Computed values

Crystal & Space group & Theory & Result \\
\hline
KCoTiS3 & P21/m & r²SCAN shifted to the HSE06 gap & refractive index at 589 nm for light polarized along b 2.73; refractive index at 589 nm in a direction 49° from the a axis 3.40; n at 589 nm along the indicatrix axis 26° from the crystallographic c axis 2.66 \\
AcRhF₇ & P2₁, no. 4 & r²SCAN shifted to the HSE06 gap & n(589 nm) nearly ⊥ ab 1.63; RI at 589 nm (vibration direction 15° from b) 1.70; refractive index at 589 nm in a direction 15° from the a axis 1.71 \\
C₁₅H₁₂S₈ & P2₁/c, no. 14 & r²SCAN+rVV10 shifted to the HSE06 gap & refractive index at 589 nm for light polarized along b 1.87; refractive index at 589 nm in a direction 32° from the a axis 2.18; n at 589 nm along the indicatrix axis 31° from the crystallographic c axis 2.24 \\
SrBi2O3(TeO3) & R3 & r²SCAN shifted to the HSE06 gap + SOC & RI at 589 nm (polarization ⊥ c) 2.42; refractive index n in the crystallographic c direction at λ = 589 nm 2.21 \\
RaPb₄S₅ & Immm, no. 71 & r²SCAN shifted to the HSE06 gap + SOC & refractive index along the a axis at 589 nm 4.28; refractive index at 589 nm for light polarized along b 4.52; refractive index n in the crystallographic c direction at λ = 589 nm 4.10 \\
Rb₄K₂Fe₂O₅ & C2/m, no. 12 & r²SCAN+U shifted to the HSE06 gap & refractive index at 589 nm for light polarized along b 1.82; refractive index at 589 nm in a direction 43° from the a axis 1.84; n at 589 nm along the indicatrix axis 43° from the crystallographic c axis 1.88 \\
CsTc3Se4Br2 & P21/c & r²SCAN+rVV10 shifted to the HSE06 gap & n at 589 nm along the indicatrix axis 23° from the crystallographic c axis 2.92; refractive index at 589 nm for light polarized along b 3.35; refractive index at 589 nm in a direction 49° from the a axis 3.48 \\
Hf2CoRhSb2 & Pm & r²SCAN shifted to the HSE06 gap & refractive index at 589 nm for light polarized along b 5.08; refractive index at 589 nm in a direction 11° from the a axis 5.13; n at 589 nm along the indicatrix axis 21° from the crystallographic c axis 5.18 \\
CsTlNbCl₆ & C2/c, no. 15 & r²SCAN+rVV10 shifted to the HSE06 gap & n at 589 nm along the indicatrix axis 40° from the crystallographic c axis 1.82; refractive index at 589 nm for light polarized along b 1.82; refractive index at 589 nm in a direction 34° from the a axis 1.88 \\
MgSeO₃ (magnesium selenite) & Pnma, no. 62 & r²SCAN shifted to the HSE06 gap & refractive index along the a axis at 589 nm 1.64; refractive index at 589 nm for light polarized along b 1.84; refractive index n in the crystallographic c direction at λ = 589 nm 1.83 \\
K₅H₄Br & R3̄m, no. 166 & r²SCAN+rVV10 shifted to the HSE06 gap & RI at 589 nm (polarization ⊥ c) 1.63; refractive index n in the crystallographic c direction at λ = 589 nm 1.64 \\
Rb₃PaSe₄ & Cmmm, no. 65 & r²SCAN+rVV10 shifted to the HSE06 gap & refractive index along the a axis at 589 nm 2.14; refractive index at 589 nm for light polarized along b 2.43; refractive index n in the crystallographic c direction at λ = 589 nm 2.41 \\